First-principles data

Crystal	Symmetry	Method	Result
trigonal AgAl₃IrMo₃	P3m1	PET-OMAD-S (machine-learned potential)	atomic volume 16 Å³/atom
monoclinic LiNaSe₄SiZn	Pc	r2SCAN	lowest optical phonon frequency at Γ (imaginary shown as negative) 40.95 cm⁻¹; mean high-frequency relative permittivity 4.757; n∞ (orientational average) 2.181